Crystal  Symmetry  System  Functional  Remark  Result
YCl  R-3m  -  PBE+D3(BJ)  -  D(E_F) 2.123 states/eV per atom; avg. Fermi velocity v_F 1.151 10⁵ m/s
WO3  Pm-3m  +1% (110) biaxial strain  CHGNet 0.3.0 (machine-learned potential)  without LO-TO splitting  top zone-centre optical mode 533 cm^-1
Pb3TeO6  Cmcm  -  rev-vdW-DF2  -  electron effective mass 0.73 mₑ
Ga2NP  P-6m2  -  rVV10  -  volume per atom 20.7 Å3/atom
V2MoO8  -  sheet, +0.5% uniaxial strain along a shortest lattice vector  DFT (PBEsol)  -  electron effective mass 0.88 mₑ
ordered Mg0.75Zn0.25O  Cmmm  uniaxial strain ∥ [010]: -2.4%, transverse dimensions constant  DFT (PBEsol)  -  lowest zone-center optical phonon frequency (negative if imaginary) 158.1 cm^-1
Au2Cu  P63/mmc  -  r2SCAN+D3(BJ)  -  electronic DOS in a window of about ±0.2 eV centered on the Fermi energy 0.267 states/eV per atom
FePtNi6  P4/mmm  +1% uniaxial strain along [100]  DFT (PBEsol)  -  volume per atom 11.2 Å3/atom
Na8Ti3SnO12  C2  -  HSE03  -  calculated minimum vertical band gap 4.423 eV
MgCd2Zn3O6  C222  +1% (010) biaxial strain  PBEsol+D3  -  electron effective mass 0.12 mₑ
ordered Zn0.5Cd0.5Te  P-4m2  -  DFT (PBE)  -  lowest zone-center optical phonon frequency (negative if imaginary) 45.90 cm^-1
Cu2SeBr2  Pmmm  -  rev-vdW-DF2  -  electronic DOS in a window of about ±0.2 eV centered on the Fermi energy 0.852 states/eV per atom